Relaxed structures from a DFT study of these cases:
- Si2Cl6 adsorbed on a full inhibitor layer of aniline (bound by aniline → C6H6N* + ½ H2; 5.4 per nm²) on bare Cu(111)
- the reaction [C6H6N]* + Si2Cl6 → Cl* + [C6H6N]Si(SiCl3)Cl2 at a full inhibitor layer of aniline (bound by aniline → C6H6N* + ½ H2; 5.4 per nm²) on bare Cu(111)
- the reaction Si2Cl6 → Si(SiCl3)Cl2* + Cl* at a full inhibitor layer of aniline (bound by aniline → C6H6N* + ½ H2; 5.4 per nm²) on bare Cu(111)
- the reaction Si2Cl6 → Si2Cl5* + Cl* at a full inhibitor layer of aniline (bound by aniline → C6H6N* + ½ H2; 5.4 per nm²) on bare Cu(111)
- Si2Cl6 adsorbed on a full inhibitor layer of aniline (bound by aniline → C6H6N* + ½ H2; 5.4 per nm²), less one molecule per cell, on bare Cu(111)
- the reaction Si2Cl6 → Si(SiCl3)Cl2* + Cl* at a full inhibitor layer of aniline (bound by aniline → C6H6N* + ½ H2; 5.4 per nm²), less one molecule per cell, on bare Cu(111)
- the reaction Si2Cl6 → Si2Cl5* + Cl* at a full inhibitor layer of aniline (bound by aniline → C6H6N* + ½ H2; 5.4 per nm²), less one molecule per cell, on bare Cu(111)
- the reaction [C6H6N]* + Si2Cl6 → Cl* + [C6H6N]Si(SiCl3)Cl2 at a full inhibitor layer of aniline (bound by aniline → C6H6N* + ½ H2; 5.4 per nm²), less one molecule per cell, on bare Cu(111)

They can include metastable forms and reference structures, such as a clean host or a free molecule. Learned potentials proposed many of the starting structures, and made any amorphous part.

A slab (C42Cl6Cu108H42N7Si2), relaxed in r2SCAN+rVV10 with the first 54 atoms held:
207
Lattice="13.0813 0 0 -6.5407 11.3288 0 0 0 30" pbc="T T F"
Cu 2.907 0 6
Cu 7.267 0 6
Cu 11.628 0 6
Cu 0.727 1.259 6
Cu 5.087 1.259 6
Cu 9.448 1.259 6
Cu -1.454 2.518 6
Cu 2.907 2.518 6
Cu 7.267 2.518 6
Cu 0.727 3.776 6
Cu 5.087 3.776 6
Cu 9.448 3.776 6
Cu -1.454 5.035 6
Cu 2.907 5.035 6
Cu 7.267 5.035 6
Cu -3.634 6.294 6
Cu 0.727 6.294 6
Cu 5.087 6.294 6
Cu -1.454 7.553 6
Cu 2.907 7.553 6
Cu 7.267 7.553 6
Cu -3.634 8.811 6
Cu 0.727 8.811 6
Cu 5.087 8.811 6
Cu -5.814 10.07 6
Cu -1.453 10.07 6
Cu 2.907 10.07 6
Cu 1.454 0 8.056
Cu 5.814 0 8.056
Cu 10.174 0 8.056
Cu -0.727 1.259 8.056
Cu 3.634 1.259 8.056
Cu 7.994 1.259 8.056
Cu 1.454 2.518 8.056
Cu 5.814 2.518 8.056
Cu 10.174 2.518 8.056
Cu -0.727 3.776 8.056
Cu 3.634 3.776 8.056
Cu 7.994 3.776 8.056
Cu -2.907 5.035 8.056
Cu 1.454 5.035 8.056
Cu 5.814 5.035 8.056
Cu -0.727 6.294 8.056
Cu 3.634 6.294 8.056
Cu 7.994 6.294 8.056
Cu -2.907 7.553 8.056
Cu 1.454 7.553 8.056
Cu 5.814 7.553 8.056
Cu -5.087 8.811 8.056
Cu -0.727 8.811 8.056
Cu 3.634 8.811 8.056
Cu -2.907 10.07 8.056
Cu 1.454 10.07 8.056
Cu 5.814 10.07 8.056
Cu 8.709 0.004 10.047
Cu 6.525 1.242 10.063
Cu 10.898 1.233 10.085
Cu 2.183 1.271 10.121
Cu -0.01 2.471 10.118
Cu 4.347 2.498 10.088
Cu 8.716 2.517 10.073
Cu 10.911 3.736 10.088
Cu 2.176 3.776 10.101
Cu 6.487 3.752 10.108
Cu -0.005 5.046 10.079
Cu 4.318 5 10.136
Cu 8.722 5.047 10.092
Cu -2.224 6.286 10.112
Cu 2.182 6.317 10.137
Cu 6.542 6.293 10.082
Cu 0.013 7.537 10.142
Cu 4.346 7.54 10.089
Cu -2.176 8.798 10.099
Cu 2.152 8.788 10.107
Cu 6.535 8.755 10.132
Cu 4.385 10.041 10.094
Cu -4.341 10.06 10.1
Cu -6.534 11.319 10.1
Cu -4.35 7.566 10.167
Cu -0.029 10.024 10.157
Cu -2.204 11.282 10.15
Cu 0.681 3.742 12.047
Cu 7.246 4.966 12.043
Cu 7.291 10.004 12.042
Cu 2.864 10.15 11.986
Cu 7.262 0.011 12.077
Cu 5.121 1.205 12.063
Cu 9.433 1.265 12.092
Cu 7.273 2.493 12.092
Cu 2.97 2.597 12.147
Cu 9.44 3.782 12.076
Cu -1.499 5.008 12.091
Cu 5.102 6.232 12.059
Cu -1.457 7.476 12.076
Cu 5.099 11.275 12.115
Cu 2.857 0.07 12.176
Cu 0.726 1.245 12.215
Cu 11.602 2.518 12.165
Cu 2.832 5.13 12.181
Cu 0.671 6.244 12.204
Cu 7.275 7.458 12.242
Cu 3.011 7.661 12.199
Cu -3.547 8.838 12.179
Cu 5.18 8.762 12.201
Cu 5.105 3.742 12.279
Cu 9.412 6.257 12.3
Cu 0.761 8.831 12.272
Cu -1.41 10.024 12.321
N 1.853 0.785 13.828
N 1.78 5.794 13.827
N 4.048 8.511 13.802
N 3.934 3.269 13.871
N 8.254 7.06 13.942
N -2.63 9.484 13.89
H 3.673 9.447 13.963
Cl 11.305 1.12 14.076
H 2.303 1.65 14.12
H 0.351 3.486 14.105
H 3.402 4.097 14.135
H 2.201 6.68 14.105
H 7.173 9.692 14.057
H -3.048 10.384 14.122
H 5.408 1.002 14.195
H 6.876 4.726 14.198
H -4.365 7.924 14.214
N 0.749 8.623 14.155
H 2.074 10.944 14.249
H -1.788 6.922 14.374
H 0.249 7.786 14.434
Cl 8.058 2.162 14.564
H 4.646 5.958 14.556
C 1.425 0.149 14.996
C 0.605 4.002 15.037
C 1.314 5.207 15.009
C -5.71 10.216 14.998
C 5.068 1.474 15.121
C 4.299 2.64 15.068
C 7.239 5.182 15.12
C 7.927 6.393 15.092
C 4.287 8.014 15.09
C -2.374 8.865 15.122
C 1.791 10.539 15.221
Cl 10.32 4.275 15.337
C -1.951 7.536 15.263
C 1.072 9.341 15.268
C 4.569 6.676 15.371
H 4.136 9.958 15.963
Si 8.714 3.334 16.139
H 6.581 8.613 16.143
C 1.63 0.761 16.242
H -0.359 2.508 16.206
C 0.194 3.438 16.234
C 1.573 5.831 16.243
C 4.222 8.905 16.173
C 7.025 9.594 16.182
H -2.985 10.599 16.228
H 6.067 0.027 16.33
H 9.423 0.674 16.293
C 5.456 0.92 16.332
H 2.095 1.733 16.272
C 3.872 3.181 16.296
H 3.216 4.042 16.287
C 7.097 4.448 16.343
H 2.11 6.77 16.254
C -2.622 9.584 16.304
H 6.342 3.658 16.359
C 8.303 6.932 16.351
H -4.277 7.886 16.366
C 2.209 11.162 16.386
C -1.766 6.979 16.525
H -1.395 5.969 16.612
H 0.193 7.941 16.63
C 0.74 8.861 16.556
C 4.695 6.26 16.692
H 4.866 5.218 16.899
C 1.263 0.146 17.427
C 0.491 4.045 17.449
C 1.175 5.257 17.439
C -5.851 10.211 17.412
C 5.065 1.494 17.538
C 4.254 2.624 17.507
C 4.319 8.479 17.483
C 7.414 5.084 17.592
C 8.026 6.316 17.559
C -2.443 9.025 17.557
C 1.875 10.675 17.639
C -2.007 7.713 17.681
C 1.107 9.516 17.707
C 4.546 7.138 17.757
Cl 11.1 1.367 18.256
Si 9.606 2.757 18.283
H 4.242 9.209 18.281
H 6.947 9.707 18.329
H 1.441 0.664 18.365
H 3.9 3.077 18.427
H 0.184 3.586 18.38
H 1.407 5.768 18.367
H -2.651 9.629 18.434
H 5.374 1.048 18.476
H 7.18 4.576 18.518
H 8.317 6.813 18.476
H 2.233 11.146 18.541
H -1.843 7.266 18.654
H 0.819 9.1 18.667
H 4.624 6.778 18.776
Cl 10.449 4.456 19.06
Cl 8.151 2.198 19.614

A slab (C42Cl6Cu108H42N7Si2), relaxed in r2SCAN+rVV10 with the first 54 atoms held:
207
Lattice="13.0813 0 0 -6.5407 11.3288 0 0 0 30" pbc="T T F"
Cu 2.907 0 6
Cu 7.267 0 6
Cu 11.628 0 6
Cu 0.727 1.259 6
Cu 5.087 1.259 6
Cu 9.448 1.259 6
Cu -1.454 2.518 6
Cu 2.907 2.518 6
Cu 7.267 2.518 6
Cu 0.727 3.776 6
Cu 5.087 3.776 6
Cu 9.448 3.776 6
Cu -1.454 5.035 6
Cu 2.907 5.035 6
Cu 7.267 5.035 6
Cu -3.634 6.294 6
Cu 0.727 6.294 6
Cu 5.087 6.294 6
Cu -1.454 7.553 6
Cu 2.907 7.553 6
Cu 7.267 7.553 6
Cu -3.634 8.811 6
Cu 0.727 8.811 6
Cu 5.087 8.811 6
Cu -5.814 10.07 6
Cu -1.453 10.07 6
Cu 2.907 10.07 6
Cu 1.454 0 8.056
Cu 5.814 0 8.056
Cu 10.174 0 8.056
Cu -0.727 1.259 8.056
Cu 3.634 1.259 8.056
Cu 7.994 1.259 8.056
Cu 1.454 2.518 8.056
Cu 5.814 2.518 8.056
Cu 10.174 2.518 8.056
Cu -0.727 3.776 8.056
Cu 3.634 3.776 8.056
Cu 7.994 3.776 8.056
Cu -2.907 5.035 8.056
Cu 1.454 5.035 8.056
Cu 5.814 5.035 8.056
Cu -0.727 6.294 8.056
Cu 3.634 6.294 8.056
Cu 7.994 6.294 8.056
Cu -2.907 7.553 8.056
Cu 1.454 7.553 8.056
Cu 5.814 7.553 8.056
Cu -5.087 8.811 8.056
Cu -0.727 8.811 8.056
Cu 3.634 8.811 8.056
Cu -2.907 10.07 8.056
Cu 1.454 10.07 8.056
Cu 5.814 10.07 8.056
Cu 8.704 0.008 10.048
Cu 10.9 1.224 10.077
Cu 2.197 1.271 10.124
Cu 6.519 1.252 10.075
Cu -0.002 2.469 10.102
Cu 4.355 2.502 10.1
Cu 8.713 2.506 10.089
Cu 10.909 3.734 10.076
Cu 2.188 3.778 10.099
Cu 6.488 3.758 10.127
Cu 0.011 5.048 10.068
Cu 4.327 5.004 10.149
Cu 8.71 5.027 10.068
Cu -2.203 6.281 10.053
Cu 2.188 6.322 10.121
Cu 6.558 6.3 10.12
Cu 0.006 7.545 10.11
Cu 4.362 7.531 10.089
Cu -2.191 8.815 10.13
Cu 2.149 8.796 10.084
Cu 6.54 8.752 10.148
Cu -0.05 10.04 10.135
Cu 4.388 10.031 10.088
Cu -4.339 10.063 10.111
Cu -6.526 11.311 10.1
Cu -4.37 7.581 10.199
Cu -2.199 11.276 10.19
Cu 0.693 3.746 12.029
Cu -1.488 7.462 12.029
Cu 2.853 10.146 11.967
Cu 7.242 0.016 12.066
Cu 5.116 1.198 12.096
Cu 9.436 1.259 12.11
Cu 7.275 2.496 12.126
Cu 11.623 2.5 12.127
Cu 9.448 3.773 12.07
Cu -1.461 5.001 12.052
Cu 7.276 4.967 12.086
Cu 5.118 6.227 12.086
Cu 9.466 6.233 12.101
Cu 7.302 9.979 12.056
Cu 5.12 11.263 12.095
Cu 2.876 0.067 12.197
Cu 0.733 1.242 12.183
Cu 2.978 2.61 12.152
Cu 2.815 5.167 12.178
Cu 0.666 6.297 12.175
Cu 3.003 7.685 12.155
Cu 5.204 8.732 12.208
Cu 0.745 8.835 12.173
Cu 5.12 3.751 12.321
Cu -3.576 8.793 12.267
Cu 7.326 7.384 12.465
Cu -1.385 10.007 12.709
N 1.744 0.852 13.842
N 1.742 5.917 13.807
N 3.94 8.643 13.751
N 3.875 3.336 13.876
H 3.666 9.622 13.869
Cl 10.994 1.088 14.022
H 0.416 3.55 14.037
N 0.112 8.993 13.985
N -2.967 9.526 14.009
H 2.231 1.7 14.12
H 3.351 4.185 14.087
H 2.17 6.793 14.1
H 6.879 9.874 14.106
H -3.393 10.432 14.198
H 1.66 11.191 14.189
H -0.389 8.154 14.266
H 5.275 1.06 14.376
H -2.297 6.975 14.494
N 7.68 7.271 14.451
H 4.472 6.111 14.582
Cl 7.776 2.417 14.742
H 6.627 4.851 14.742
H 8.088 8.185 14.651
Cl 10.32 4.434 14.763
C 1.227 0.293 15.016
C 0.529 4.125 14.963
C 1.181 5.358 14.96
C -5.988 10.403 15.041
C 4.135 2.737 15.117
C 4.049 8.168 15.064
C 0.602 9.584 15.143
C 1.381 10.738 15.141
C 4.872 1.558 15.261
C -2.743 8.93 15.252
C 4.305 6.832 15.381
C -2.388 7.583 15.391
C 7.151 5.199 15.639
C 7.568 6.606 15.572
Si 8.618 3.956 15.789
H 3.806 10.122 15.888
H -0.504 2.64 16.076
C 0.011 3.588 16.129
C 3.891 9.072 16.122
C 1.421 0.94 16.244
H 2.975 4.187 16.197
C 1.291 6.034 16.187
H 1.777 6.999 16.214
H 6.2 8.885 16.222
C 6.678 9.848 16.236
H 9.046 0.801 16.275
H 1.935 1.885 16.253
C 3.615 3.319 16.286
C 1.843 11.282 16.329
H -0.255 8.109 16.43
C 0.321 9.014 16.397
C -2.91 9.681 16.428
H -3.233 10.709 16.351
C 5.134 1.029 16.516
H 5.725 0.128 16.593
C -2.173 7.031 16.647
H -1.87 5.995 16.727
C 4.295 6.431 16.707
C 7.893 7.193 16.844
H -4.711 8.159 16.846
H 6.085 3.749 16.916
C 6.603 4.701 16.922
H 4.417 5.389 16.936
C 0.165 4.243 17.345
C 0.973 0.401 17.438
C 0.809 5.477 17.359
C 3.913 8.666 17.442
C 6.873 10.499 17.449
C 3.866 2.783 17.54
C 0.767 9.568 17.577
C 1.542 10.72 17.558
C 4.638 1.635 17.667
C 4.099 7.327 17.748
C -2.667 9.134 17.676
C -2.287 7.804 17.798
Cl 10.762 1.838 17.85
Si 9.273 3.237 17.98
C 7.528 6.619 18.019
C 6.836 5.377 18.071
H 3.796 9.405 18.224
H -0.218 3.805 18.258
H 0.93 6.026 18.288
H 1.145 0.949 18.359
H 3.437 3.264 18.413
H 6.532 10.045 18.372
H 0.515 9.083 18.515
H 1.93 11.149 18.471
H 4.847 1.205 18.64
H -2.786 9.76 18.554
H 4.097 6.98 18.776
H -2.09 7.37 18.77
H 7.76 7.136 18.944
H 6.487 4.984 19.017
Cl 7.779 2.378 19.078
Cl 10.037 4.753 19.117

A slab (C42Cu108H42N7), relaxed in r2SCAN+rVV10 with the first 54 atoms held:
199
Lattice="13.0813 0 0 -6.5407 11.3288 0 0 0 27.5" pbc="T T F"
Cu 2.907 0 6
Cu 7.267 0 6
Cu 11.628 0 6
Cu 0.727 1.259 6
Cu 5.087 1.259 6
Cu 9.448 1.259 6
Cu -1.454 2.518 6
Cu 2.907 2.518 6
Cu 7.267 2.518 6
Cu 0.727 3.776 6
Cu 5.087 3.776 6
Cu 9.448 3.776 6
Cu -1.454 5.035 6
Cu 2.907 5.035 6
Cu 7.267 5.035 6
Cu -3.634 6.294 6
Cu 0.727 6.294 6
Cu 5.087 6.294 6
Cu -1.454 7.553 6
Cu 2.907 7.553 6
Cu 7.267 7.553 6
Cu -3.634 8.811 6
Cu 0.727 8.811 6
Cu 5.087 8.811 6
Cu -5.814 10.07 6
Cu -1.453 10.07 6
Cu 2.907 10.07 6
Cu 1.454 0 8.055
Cu 5.814 0 8.055
Cu 10.174 0 8.055
Cu -0.727 1.259 8.055
Cu 3.634 1.259 8.055
Cu 7.994 1.259 8.055
Cu 1.454 2.518 8.055
Cu 5.814 2.518 8.055
Cu 10.174 2.518 8.055
Cu -0.727 3.776 8.055
Cu 3.634 3.776 8.055
Cu 7.994 3.776 8.055
Cu -2.907 5.035 8.055
Cu 1.454 5.035 8.055
Cu 5.814 5.035 8.055
Cu -0.727 6.294 8.055
Cu 3.634 6.294 8.055
Cu 7.994 6.294 8.055
Cu -2.907 7.553 8.055
Cu 1.454 7.553 8.055
Cu 5.814 7.553 8.055
Cu -5.087 8.811 8.055
Cu -0.727 8.811 8.055
Cu 3.634 8.811 8.055
Cu -2.907 10.07 8.055
Cu 1.454 10.07 8.055
Cu 5.814 10.07 8.055
Cu 2.162 11.326 10.041
Cu 6.518 1.233 10.058
Cu 10.898 1.231 10.072
Cu 2.181 1.272 10.141
Cu 0.001 2.472 10.109
Cu 4.342 2.498 10.091
Cu 8.71 2.519 10.061
Cu 2.176 3.777 10.11
Cu 6.486 3.755 10.096
Cu 10.905 3.752 10.069
Cu 0.004 5.048 10.086
Cu 4.319 5.005 10.138
Cu 8.73 5.033 10.092
Cu -2.216 6.283 10.111
Cu 2.188 6.319 10.133
Cu 6.549 6.286 10.086
Cu 0.022 7.545 10.148
Cu 4.354 7.542 10.09
Cu -2.18 8.796 10.101
Cu 2.16 8.8 10.112
Cu 4.389 10.031 10.078
Cu -4.348 10.055 10.114
Cu -6.52 11.315 10.098
Cu -4.352 7.559 10.169
Cu 6.539 8.747 10.158
Cu -0.033 10.031 10.162
Cu -2.216 11.283 10.156
Cu 7.249 4.95 12.036
Cu 2.914 10.174 11.992
Cu 7.272 0.026 12.081
Cu 11.627 0.003 12.089
Cu 5.119 1.205 12.063
Cu 9.455 1.281 12.082
Cu 7.281 2.474 12.059
Cu 11.603 2.486 12.118
Cu 0.674 3.727 12.057
Cu 9.463 3.731 12.097
Cu -1.483 4.98 12.082
Cu 5.103 6.244 12.058
Cu -1.437 7.482 12.068
Cu 7.266 10.009 12.07
Cu 2.837 0.074 12.2
Cu 2.96 2.595 12.169
Cu 2.821 5.131 12.185
Cu 0.682 6.264 12.219
Cu 3.008 7.657 12.18
Cu -3.569 8.827 12.196
Cu 5.159 8.802 12.232
Cu 0.676 1.237 12.268
Cu 5.109 3.739 12.252
Cu 9.45 6.236 12.254
Cu 7.286 7.436 12.287
Cu 0.782 8.867 12.266
Cu -1.423 10.024 12.312
N 3.945 3.307 13.833
H 7.564 4.144 13.824
N 1.788 5.834 13.837
N 4.028 8.46 13.809
N 1.81 0.752 13.857
N 8.368 6.76 13.889
N -2.624 9.466 13.87
H 2.136 11.229 13.895
H 5.372 0.998 14.092
H 0.272 3.585 14.082
H 3.466 4.16 14.12
H 2.253 6.694 14.122
H -1.658 6.925 14.075
H 3.539 9.32 14.054
H 7.238 9.601 14.06
H 2.248 1.619 14.163
H 5.233 6.06 14.219
N 0.851 8.884 14.161
H -3.056 10.336 14.174
H -4.361 7.634 14.276
H 0.344 8.096 14.552
C 7.834 4.537 14.814
C 1.926 10.929 14.929
C 1.422 0.074 15.025
C 5.06 1.47 15.03
C 4.336 2.663 15.017
C 0.559 4.063 15.024
C 1.328 5.232 15.016
C 8.225 5.871 14.967
C -1.803 7.45 15.027
C 4.363 7.868 15.034
C -2.309 8.755 15.038
C -5.671 10.12 15.01
C 4.968 6.612 15.127
C 1.23 9.726 15.163
H 9.473 1.31 15.72
H 7.427 2.642 15.713
C 7.753 3.66 15.884
C 8.923 0.407 15.96
H -1.196 5.737 16.145
H 6.712 8.444 16.132
C 5.437 0.87 16.22
H -0.493 2.6 16.173
C 0.111 3.5 16.21
C -1.541 6.76 16.199
C 4.089 8.554 16.228
C 7.103 9.451 16.183
H 3.685 9.556 16.181
H -0.541 11.278 16.193
C 1.636 0.67 16.277
H 2.08 1.656 16.323
C 3.985 3.221 16.256
H 3.407 4.135 16.278
C 1.639 5.814 16.258
C 8.502 6.298 16.273
H 2.237 6.719 16.285
C -2.548 9.337 16.294
H -2.968 10.334 16.342
H 5.765 5.103 16.405
C 5.276 6.063 16.362
H 8.791 7.328 16.44
C 0.984 9.4 16.521
H 0.441 8.49 16.745
C 8.063 4.096 17.167
C 8.677 0.06 17.284
C 8.43 5.425 17.348
C 5.103 1.446 17.442
C 4.374 2.629 17.448
C 0.439 4.078 17.434
C 1.206 5.239 17.443
C -1.752 7.365 17.435
C -5.774 10.06 17.417
C 1.301 0.013 17.452
C 4.963 6.735 17.539
C 4.368 7.987 17.461
C -2.265 8.656 17.469
C 1.424 10.215 17.545
H 7.995 3.413 18.006
H 9.029 0.689 18.093
H 8.667 5.798 18.338
H -1.545 6.82 18.348
H 7.058 9.531 18.33
H 1.481 0.509 18.399
H 5.41 0.972 18.367
H 4.095 3.102 18.383
H 0.096 3.631 18.359
H 1.47 5.713 18.382
H 4.138 8.55 18.359
H -2.462 9.146 18.416
H 5.206 6.289 18.497
H 1.213 9.927 18.57

A slab (C42Cu108H42N7), relaxed in r2SCAN+rVV10 with the first 54 atoms held:
199
Lattice="13.0813 0 0 -6.5407 11.3288 0 0 0 27.5" pbc="T T F"
Cu 2.907 0 6
Cu 7.267 0 6
Cu 11.628 0 6
Cu 0.727 1.259 6
Cu 5.087 1.259 6
Cu 9.448 1.259 6
Cu -1.454 2.518 6
Cu 2.907 2.518 6
Cu 7.267 2.518 6
Cu 0.727 3.776 6
Cu 5.087 3.776 6
Cu 9.448 3.776 6
Cu -1.454 5.035 6
Cu 2.907 5.035 6
Cu 7.267 5.035 6
Cu -3.634 6.294 6
Cu 0.727 6.294 6
Cu 5.087 6.294 6
Cu -1.454 7.553 6
Cu 2.907 7.553 6
Cu 7.267 7.553 6
Cu -3.634 8.811 6
Cu 0.727 8.811 6
Cu 5.087 8.811 6
Cu -5.814 10.07 6
Cu -1.453 10.07 6
Cu 2.907 10.07 6
Cu 1.454 0 8.055
Cu 5.814 0 8.055
Cu 10.174 0 8.055
Cu -0.727 1.259 8.055
Cu 3.634 1.259 8.055
Cu 7.994 1.259 8.055
Cu 1.454 2.518 8.055
Cu 5.814 2.518 8.055
Cu 10.174 2.518 8.055
Cu -0.727 3.776 8.055
Cu 3.634 3.776 8.055
Cu 7.994 3.776 8.055
Cu -2.907 5.035 8.055
Cu 1.454 5.035 8.055
Cu 5.814 5.035 8.055
Cu -0.727 6.294 8.055
Cu 3.634 6.294 8.055
Cu 7.994 6.294 8.055
Cu -2.907 7.553 8.055
Cu 1.454 7.553 8.055
Cu 5.814 7.553 8.055
Cu -5.087 8.811 8.055
Cu -0.727 8.811 8.055
Cu 3.634 8.811 8.055
Cu -2.907 10.07 8.055
Cu 1.454 10.07 8.055
Cu 5.814 10.07 8.055
Cu 0.017 0.001 10.095
Cu 6.54 1.214 10.106
Cu 10.891 1.229 10.062
Cu 2.18 1.274 10.126
Cu 0.001 2.481 10.1
Cu 4.367 2.5 10.086
Cu 8.707 2.512 10.062
Cu 2.181 3.769 10.105
Cu 10.899 3.759 10.068
Cu 4.317 4.998 10.132
Cu 8.71 5.026 10.112
Cu 0.013 5.05 10.086
Cu -2.209 6.276 10.111
Cu 2.186 6.307 10.133
Cu 6.548 6.257 10.068
Cu -4.327 7.546 10.124
Cu 4.358 7.537 10.088
Cu -2.18 8.793 10.089
Cu 2.167 8.788 10.11
Cu 6.505 8.796 10.086
Cu 4.368 10.035 10.086
Cu -4.352 10.05 10.121
Cu -2.222 11.303 10.131
Cu 2.142 11.316 10.071
Cu 6.514 3.79 10.17
Cu 0.026 7.551 10.164
Cu -0.031 10.048 10.16
Cu 5.123 6.232 12.033
Cu 7.248 7.553 12.001
Cu 2.931 10.123 12.011
Cu 5.106 1.197 12.074
Cu 9.449 1.25 12.07
Cu 7.293 2.474 12.081
Cu 11.606 2.471 12.093
Cu 0.688 3.718 12.055
Cu 9.48 3.696 12.088
Cu -1.459 4.979 12.07
Cu -1.441 7.482 12.085
Cu 7.215 10.013 12.068
Cu 5.075 11.317 12.084
Cu 2.797 0.066 12.18
Cu 2.963 2.563 12.151
Cu 5.119 3.738 12.249
Cu 2.806 5.09 12.182
Cu 9.485 6.22 12.248
Cu 0.697 6.301 12.249
Cu 2.988 7.594 12.171
Cu -3.636 8.746 12.233
Cu -1.53 10.021 12.17
Cu 0.667 1.247 12.256
Cu 7.307 4.986 12.265
Cu 0.776 8.816 12.257
Cu 5.108 8.779 12.279
Cu 0.726 11.315 12.265
N 3.963 3.254 13.808
N 8.273 5.861 13.814
N -2.639 9.568 13.795
N 1.785 0.714 13.857
N 1.697 5.769 13.879
N 4.001 8.155 13.86
N 0.752 10.126 13.873
H -0.334 3.97 13.952
H 5.355 5.768 13.97
H -5.423 9.425 14.02
H -3.099 10.446 14.036
H 9.624 0.162 14.096
H 3.36 4.018 14.116
H 7.882 6.774 14.052
H 2.193 1.577 14.21
H 6.245 1.838 14.161
H 2.296 6.522 14.211
H -1.595 7.096 14.229
H 3.545 8.994 14.214
H -0.181 9.877 14.198
H 8.7 3.239 14.289
C 0.092 4.229 14.927
C 5.094 6.215 14.934
C -5.655 10.014 14.914
C 1.219 0.042 14.954
C 5.616 1.913 15.05
C 4.41 2.617 14.983
C 1.127 5.168 15.009
C 8.6 5.258 15.042
C 4.405 7.43 14.994
C -2.294 8.985 15.023
C 1.534 10.302 15.022
C 2.719 11.052 15.029
C -1.746 7.703 15.128
C 8.797 3.88 15.168
H -1.29 2.962 15.95
H 6.026 4.605 15.994
H 6.697 8.301 15.967
C 6.925 9.357 16.027
H 2.753 3.331 16.144
C -0.467 3.659 16.061
C 5.482 5.538 16.082
H 8.562 7.12 16.119
H 10.879 0.54 16.164
C 1.013 0.718 16.166
H 1.248 1.771 16.225
C 3.672 2.759 16.167
C 8.677 6.044 16.2
C -2.51 9.71 16.208
H -2.92 10.714 16.152
C 3.413 11.303 16.206
H 7.04 0.916 16.287
C 6.078 1.406 16.254
C 1.582 5.512 16.294
C 4.11 7.929 16.27
H 0.204 9.166 16.277
C 1.097 9.777 16.253
C 9.031 3.311 16.41
H -1.065 6.148 16.417
H 2.377 6.239 16.395
C -1.444 7.157 16.364
H 3.586 8.867 16.351
H 9.145 2.238 16.486
C 6.738 10.038 17.224
C 0.517 0.061 17.28
C 0.006 3.996 17.326
C 5.185 6.054 17.34
C 5.34 1.559 17.423
C 4.128 2.235 17.367
C 1.036 4.927 17.427
C 8.906 5.471 17.439
C 4.495 7.258 17.419
C -2.202 9.161 17.443
C 1.762 10.074 17.432
C 2.922 10.848 17.425
C -1.664 7.881 17.531
C 9.081 4.097 17.556
H 6.351 9.517 18.091
H 0.38 0.619 18.202
H -0.435 3.554 18.211
H 5.495 5.522 18.231
H 3.533 2.377 18.262
H 8.953 6.109 18.313
H -2.382 9.747 18.338
H 3.453 11.063 18.345
H 5.717 1.165 18.359
H 1.419 5.215 18.399
H 4.247 7.688 18.384
H 1.372 9.681 18.364
H 9.247 3.64 18.525
H -1.429 7.441 18.494
